DFT results

HSE run on Zr4CoNi [#97] finished: theoretical band-gap energy = 0.00 eV
DFT-LDA run on ZnNbF6 [P312] (remark: without LO-TO splitting) finished: top zone-centre optical mode = 628 cm^-1
SevenNet-l3i5 (machine-learned potential) run on Li2MgTiSe4 [#82] finished: G_Hill = 10.32 GPa, E_Hill = 27.64 GPa, C11 = 38.90 GPa, C12 = 21.81 GPa, C13 = 24.50 GPa, C33 = 37.96 GPa
r2SCAN+D3(BJ) run on CdZn3Te4 [#115], biaxial ε∥ = +0.8%, (001) plane finished: theoretical smallest direct gap = 1.529 eV
GGA-PBEsol run on Fe6CoNi2Pd3 [#12] finished: mass per unit volume = 9.534 g/cm3, mean nearest-neighbour distance = 2.558 angstrom, lattice constant a = 7.287 angstrom, cell parameter along the b axis = 7.237 angstrom, cell parameter along the c axis = 5.764 angstrom, β angle of the conventional unit cell = 107.8 degrees
r2SCAN+rVV10 run on Ag2CdVS2Te2 [#42] finished: theoretical band-gap energy = 0.00 eV
r²SCAN run on Hf2VIrO8 [Cmm2] finished: bulk modulus K = 245 GPa
HSE run on BaCuSn3 [#107], (100)-plane biaxial strain: +1%, cell clamped out of plane finished: near-Fermi-level density of states (DOS, window half-width ≈ 0.2 eV) = 0.240 states/eV per atom, strain energy = 0.550 meV atom⁻¹, average of the two in-plane principal stresses (tension taken as positive) = 0.665 GPa